First-principles data

When O vacancy in the vicinity of the a-SiO2/a-Hf0.5Zr0.5O2 interface (d = 5.6 Å from interface 1 into a-Hf0.5Zr0.5O2, local coordination 3 × Zr) is calculated with hybrid DFT (HSE06) (remark: one site in one model; not converged with the cell's size; a lower structure may be missing; this method missed its lab check), the +2/+1 trap level above the valence band edge of amorphous Hf0.5Zr0.5O2 is 4.12 eV, the trap depth below the conduction band of amorphous Hf0.5Zr0.5O2, +2/+1 transition is 1.19 eV, the +2/+1 trap level above the valence band edge of amorphous SiO2 is 4.80 eV and the trap depth below the conduction band of amorphous SiO2, +2/+1 transition is 2.67 eV.